When AlGaNP (P3m1, no. 156) is calculated with PET-OMat-S+D3(BJ) (machine-learned potential), the mean atomic volume is 15.5 Å^3/atom.

We ran PBE+D3(BJ) on a 2D sheet of BrOSb (P4/nmm, no. 129) (number of layers: 2) and found that its ionization energy is 6.61 eV.

We ran r2SCAN meta-GGA on CHfNTi (I-4m2, no. 119) and found that its DOS within ~0.4 eV of EF is 0.273 states/eV per atom.

When GaInN6Sc3Y (Cm, no. 8) is calculated with DFT (PBE), the theoretical bandgap is 1.12 eV.

We ran DFT (PBEsol) on a C substitutional on N (next to 1 Nb and 5 Ta) in N3NbTa2 (Cm, no. 8) (5.56% C-doped) (remark: doubtful) and found that its DOS within ~0.4 eV of EF is 0.159 states/eV per atom.

We ran DFT-LDA on the (10-10) surface of InAlS3 (P63/mmc) (10.2 Å film) and found that its γ_surf is 0.49 J m⁻².

We ran DFT (PBEsol) on In3NPAs (P3m1) and found that its formation enthalpy is 0.03 eV atom⁻¹.

When a neutral H interstitial in InCl (Cmcm) (24-atom cell) is calculated with DFT (PBEsol), the maximum atomic displacement in the host lattice is 0.387 angstrom.

We ran rSCAN on Cs2NbSbO6 (Fm-3m) (remark: doubtful: it includes the strain energy of another functional's geometry) and found that its ΔE_mix vs. Pm-3m CsSbO3 and Pm-3m CsNbO3 is -37.14 meV per atom.

When the (001) surface of MgTa2O6 (P42/mnm) (18.4 Å film) is calculated with HSE06@PBE, the CBM depth below vacuum is 4.04 eV.

When the (110) surface of zinc-blende InSb (F-43m) (11.7 Å film) is calculated with DFT (PBE), the CBM depth below vacuum is 4.02 eV. Experimentally, it has an electron affinity of 4.59 eV (single crystal, (110) face, photoelectric threshold minus gap).

We ran PET-OMat-S (machine-learned potential) on In2Na(10-11) (P6/mmm, no. 191) (5.5 Å thick) and found that its γ_surf is 0.28 J m⁻².

We ran DFT (PBE) on AlAs2Ga2Sb(100) (I-4m2, no. 119) (8.2 Å thick) (remark: doubtful: it includes the strain energy of another functional's geometry) and found that its γ_surf is 0.54 J m⁻².

We ran HSE06@PBE on a 2D sheet of SSeSn (P63mc, no. 186) (number of layers: 2) (remark: doubtful) and found that its CBM depth below vacuum is 5.38 eV.

When a Pb substitutional on Ti in a sheet of Br3Cl3Ti2 (1-in-8 replacement) is calculated with r2SCAN+rVV10, the vacuum work function is 5.69 eV.

When a 2D sheet of Hf2S8SnTi (Cm, no. 8) (1 layer thick) is calculated with r2SCAN meta-GGA, the CBM depth below vacuum is 5.70 eV.

We ran DFT (PBE) on the (001) surface of Ag2CO3 (P21/m) (10.0 Å film) and found that its average nearest-neighbor distance is 1.581 angstrom, its slab thickness between the outermost nuclei is 8.966 angstrom and its minimum nearest-neighbour distance is 1.284 angstrom.

We ran DFT (PBEsol) on an O substitutional on N (site 4 of 8) in Ge3N8Si3 (Cc, no. 9) (1-in-16 replacement) and found that its ΔE_sub is -0.47 eV.

When NbSe3Ta(010) (P21/m, no. 11) (6.9 Å thick) is calculated with RPBE (remark: doubtful: it includes the strain energy of another functional's geometry), the γ_surf is 0.57 J m⁻².

We ran PET-MAD-S 1.6 (machine-learned potential) on Si3Sn (Pmma, no. 51) and found that its formation enthalpy is 0.12 eV atom⁻¹.

When a 2D sheet of MoSTe3W (Cm, no. 8) (number of layers: 3) is calculated with PBE+D3(BJ) (remark: doubtful), the ionization energy is 5.06 eV.

When a (010) thin film of MgO2Zn (~11 Å thick ({10-10} of the parent hexagonal lattice), outermost Mg replaced by Sn) is calculated with optB88-vdW, the theoretical bandgap is 2.19 eV.

We ran DFT (PBEsol) on tetragonal scheelite BiO4V(001) (8.7 Å thick) and found that its CBM depth below vacuum is 5.27 eV.

When Zn substituting for Al (next to 10 Al and 3 Co) in Co2Al5 (P63/mmc) (1 in 20) is calculated with DFT-LDA (remark: doubtful: the average over energy may be far from the value at the Fermi level itself, and can even change the other way), the DOS within ~0.4 eV of EF is 0.363 states/eV per atom.

We ran DFT (PBE) on the (001) surface of FeSi-type RuSi (P213) (9.5 Å film) and found that its vacuum work function is 4.60 eV.

We ran DFT (PBEsol) on the (100) surface of Sc3Al2N5 (C2/m) (17.7 Å film) and found that its ionization energy is 4.93 eV.

We ran SCAN on a 2D sheet of SSeW (R3m, no. 160) (number of layers: 3) (remark: doubtful) and found that its ionization energy is 5.89 eV.

When alpha-Ge2Mo(100) (6.3 Å thick) is calculated with DFT (PBEsol), the γ_surf is 1.99 J m⁻².

We ran PET-OMAD-S (machine-learned potential) on rock-salt NZr(001) (Fm-3m, no. 225) (11.5 Å thick) and found that its γ_surf is 1.45 J m⁻².

When a neutral vacant Ti site in HfN2TiZr2 (Amm2, no. 38) (supercell of 24 atoms) is calculated with DFT (PBE), the DOS within ~0.4 eV of EF is 0.600 states/eV per atom.

When a 2D sheet of MoO6W (Pm, no. 6) (1 layer thick) is calculated with rVV10, the theoretical bandgap is 1.23 eV.

When HfO8PbSiZr (I-4m2, no. 119) is calculated with DFT (PBEsol), the density is 7.115 g/cc, the average nearest-neighbor distance is 1.879 angstrom, the lattice constant a is 6.747 angstrom, the unit-cell parameter c is 6.490 angstrom, the Zr–neighbour distance averaged over the 4 closest atoms is 2.061 angstrom and the Hf–neighbour distance averaged over the 4 closest atoms is 2.175 angstrom.